Compound, Symmetry, Case, Theory, Remark, Theoretical VBM–CBM gap [eV]
InGa2Al3N6, Cm, -1.2% biaxial strain in the (010) plane, HSE06@PBE, -, 3.38
VOBr, -, "sheet, +1.5% biaxial strain in its plane", DFT-HSE06, -, 2.49
TlInAsBr, Fmmm, -2% biaxial strain in the (100) plane, DFT-PBE, -, 0.00
Ga2Al2GeO8, C2/m, on the lattice of Ga2Al2SiO8, HSE06@PBE, -, 5.49
Li6MgI8, Fm-3m, -, DFT-PBEsol, -, 3.41
InNbO2Te2, P21, -, GLLB-SC, -, 0.90
ordered Ge0.25Si0.75O2, P-4, +2.4% biaxial strain in the (001) plane, DFT-PBE, -, 5.55
CuBiO2, Immm, -, rVV10, -, 0.62
Mg2Cd2S3Se, Cmmm, -, HSE03, -, 0.75
ordered Ba0.75Sr0.25Te, Pm-3m, +1% uniaxial strain along [110], DFT-PBEsol, -, 1.47
InScO3, P3m1, -, GW (G0W0@PBE), -, 3.35
Pb2Zr2SSe5, Amm2, on the lattice of Ba2Zr2SSe5, DFT-PBE, doubtful: the gap is so narrow that the bands may be crossed or inverted, 0.07